Calculated properties

According to PET-OMat-S (machine-learned potential), Ca3Mn2CoRu3P6 (F222) has a ΔHf of -0.9 eV per atom.
According to PET-OMat-S (machine-learned potential), Ag5Al4 (I4/mmm) has an isotropic shear modulus μ (Hill approximation) of 23.90 GPa, a Young's modulus (Voigt–Reuss–Hill average) of 65.79 GPa, a C11 of 115.8 GPa, a C12 of 76.74 GPa, a C13 of 75.33 GPa and a C33 of 114.0 GPa.
At the DFT (r2SCAN) level, TiV2WN2 (Imm2) shows a ΔHf of -0.9 eV per atom.
At the PET-OMat-S (machine-learned potential) level, the (100) surface of FeIr2Ni8 (C2/m) (film 12.3 angstroms in thickness) shows an E_surf of 2.9 J m⁻².
At the DFT-PBEsol level, a Se_i⁰ center in AgHg2InSe4 (I-42m) (relative to the pure elements, supercell of 32 atoms) shows a formation enthalpy of 1.2 eV.
At the DFT (LDA) level, the (110) surface of MgNbZn2 (P4/mmm) (film 4.1 angstroms in thickness) (remark: doubtful) shows a N(E) within ~0.2 eV of EF of 0.675 states/eV per atom.
At the DFT (r2SCAN) level, a P_As center in VMn2As (Fm-3m) (1 of 8 replaced) shows a N(E) within ~0.4 eV of EF of 0.347 states/eV per atom.
According to rev-vdW-DF2, SbGaSe2Te (Pm) has a cell volume per atom of 28 Å3/atom.
At the HSEsol level, the (110) surface of W2Rh3Zn (P4/mmm) (film 5.9 angstroms in thickness) shows a N(E) within ~0.2 eV of EF of 0.523 states/eV per atom.
According to DFT (r2SCAN), a v_Al⁰ center (next to 6 Al and 6 Cu) in eta2-AlCu (C2/m) (in the aluminum-rich limit, using a cell of 30 atoms) has a formation enthalpy of 1.2 eV.
At the mBEEF level, a N_O center (site 5 of 7) in LaTi3O7 (P2_1/m) (1 of 28 replaced) (remark: doubtful: a missing or small moment may come from starting with too little spin, or none) shows a N(E) within ~0.4 eV of EF of 0.215 states/eV per atom.
According to DFT (LDA), a Si_Mo center in MoAl5 (C2/c) (1 of 6 replaced) (remark: doubtful: it includes the strain energy of another functional's geometry) has a substitution energy of 3.1 eV.
According to DFT (r2SCAN), the (11-20) surface of AgCu3 (R-3m) (4.0 Å film) has a N(E) within ~0.2 eV of EF of 0.331 states/eV per atom.
At the DFT (r2SCAN) level, Sn substituting for Si in Sc3SiC (Pm-3m) (1 in 7) shows a lattice parameter a of 4.433 Å, an average of the 12 shortest interatomic distances from the doping site of 3.179 Å and a volume change per atom of 1.005 %.
According to HSE12s, the (100) surface of Sc5SnTe5 (C2/m) (film 6.1 angstroms in thickness) has a N(E) within ~0.2 eV of EF of 0.318 states/eV per atom.
At the DFT-PBEsol level, FeCoPt2 (I4/mmm) shows a N(E) within ~0.2 eV of EF of 0.696 states/eV per atom, a Fermi-surface average of vF of 3.896 10⁵ m/s, a degree of spin polarisation around EF of -42.20 %, an isotropic shear modulus μ (Hill approximation) of 118.4 GPa, a Young's modulus (Voigt–Reuss–Hill average) of 305.6 GPa and a C11 of 352.9 GPa.
According to r²SCAN+SOC, La substituting for Y in Y2Pt2Bi (P4/mbm) (1 in 12) has a N(E) within ~0.4 eV of EF of 0.417 states/eV per atom.
According to DFT-PBEsol, Ag9PdCu6 (R3m) (intermediate pair) (remark: doubtful) has a N(E) within ~0.4 eV of EF of 0.265 states/eV per atom.
According to HISS, the (10-11) surface of Ir3Sn4 (R-3m) (film 3.6 angstroms in thickness) (remark: doubtful: it includes the strain energy of another functional's geometry) has an E_surf of 1.2 J m⁻².
At the DFT (r2SCAN) level, a Ru_V center in A15 V3Si (Pm-3n) (1 of 24 replaced) shows a N(E) within ~0.4 eV of EF of 1.066 states/eV per atom.
According to DFT (r2SCAN), KTaO3 (Cmmm) has a lattice parameter a of 5.833 Å, a lattice parameter b of 11.63 Å and a lattice constant c of 3.943 Å.
According to DFT (r2SCAN), Ba4Sr3CaTe8 (R-3m) has a cell volume per atom of 40 Å3/atom.
At the r²SCAN+rVV10 level, a Sb_Ta center in Heusler TaCo2Al (1 of 8 replaced) shows a substitution energy of 1.9 eV.
At the DFT (r2SCAN) level, a v_O⁰ center (2-fold site) in CuTi2O5 (C2/c) (32 atoms per supercell) shows an average outward displacement of the defect's nearest neighbors of 0.468 Å and a maximum host-atom displacement of 0.610 Å.